cubic ordered In0.75Ga1.25O3 (space group Ia-3d)
functional: G0W0 from r2SCAN (with r2SCAN's spin-orbit coupling added)
theoretical lowest direct energy gap at the G0W0 level including spin–orbit interaction: 3.83 eV
theoretical G0W0+SOC direct–fundamental gap difference: 0.00 eV

tetragonal Ga4HgAs4S (space group I-4)
functional: G0W0 from r2SCAN (with r2SCAN's spin-orbit coupling added)
theoretical lowest direct energy gap at the G0W0 level including spin–orbit interaction: 0.91 eV
theoretical G0W0+SOC direct–fundamental gap difference: 0.00 eV